DFT results

## parallel GaS homobilayer undergoing a sliding-induced stacking transition from AbbA BccB to AbbA CaaC, under +4% biaxial strain, stacking listed bottom to top, anions in uppercase
r²SCAN+rVV10 results
remark: not checked against measurements; the shear stress is rough
maximum lateral force per unit area during interlayer sliding: 335 MPa

## bilayer of GaSe-type Ga2SSe (Se-Ga-Ga-S from the bottom) on ZrS2 sliding from AbC AbbA to AbC BccB stacking, stacking listed bottom to top, anions in uppercase, layers strained to a common in-plane lattice constant
LDA results
remark: not checked against measurements
peak interlayer shear stress (out of AbC AbbA stacking): 479 MPa

## a bilayer of GaSe-type Ga2SSe (S-Ga-Ga-Se from the bottom) on GaS sliding from AbbA BccB to AbbA CaaC stacking, sites lettered from the bottom, anions in capitals, strained to a common lattice
LDA results
remark: not checked against measurements
peak interlayer shear stress (out of AbbA BccB stacking): 327 MPa

## 2L-PtS<sub>2</sub> (antiparallel, AbC AcB → AbC BaC sliding), vertical pressure P<sub>z</sub> = 8 GPa, site labels in bottom-up order, uppercase anions
optB86b-vdW results
remark: not checked against measurements
maximum lateral force per unit area during interlayer sliding: 1822 MPa

## an antiparallel bilayer of MoS2 sliding from AbA BaB to AbA CbC stacking, sites lettered from the bottom, anions in capitals
rev-vdW-DF2 results
remark: not checked against measurements
ideal interlayer shear strength for sliding from AbA BaB stacking: 594 MPa

## 2L-HfS<sub>2</sub> (antiparallel, AbC AcB → AbC BaC sliding), under +4% biaxial strain, stacking listed bottom to top, anions in uppercase
optB86b-vdW results
remark: not checked against measurements
maximum lateral force per unit area during interlayer sliding: 247 MPa

## 2L-SnS<sub>2</sub> (antiparallel, AbC AcB → AbC BaC sliding), vertical pressure P<sub>z</sub> = 4 GPa, site labels in bottom-up order, uppercase anions
rev-vdW-DF2 results
remark: not checked against measurements
maximum lateral force per unit area during interlayer sliding: 1168 MPa

## a parallel bilayer of GaSe-type AlS on GaS sliding from AbbA BccB to AbbA CaaC stacking, sites lettered from the bottom, anions in capitals, strained to a common lattice
r²SCAN+rVV10 results
remark: not checked against measurements; the shear stress is rough
peak interlayer shear stress (out of AbbA CaaC stacking): 265 MPa

## SnS<sub>2</sub>-supported ZrSSe layer (S-Zr-Se bottom to top) under the AbC AbC → AbC BcA sliding transition, stacking listed bottom to top, anions in uppercase, layers strained to a common in-plane lattice constant
LDA results
remark: not checked against measurements
peak shear stress τ<sub>max</sub>, sliding from the AbC AbC stacking: 522 MPa

## parallel bilayer of WS2 on MoS2 sliding from AbA BcB to AbA CaC stacking, stacking listed bottom to top, anions in uppercase, layers strained to a common in-plane lattice constant
rev-vdW-DF2 results
remark: not checked against measurements
ideal interlayer shear strength for sliding from AbA CaC stacking: 515 MPa